Calculated properties

TASK on r²SCAN geometries gives tungsten-doped anatase TiO2 (I41/amd), 6.25% Ti-site substitution, 1.8×10²¹ cm⁻³ (periodically doped with neutral impurities, r2SCAN cell parameters from before doping, excluding SOC) (remark: not checked against measurements) a share of the conduction band edge on W of 19 % and a spin splitting of the conduction band edge (minority minus majority) of 0.443 eV.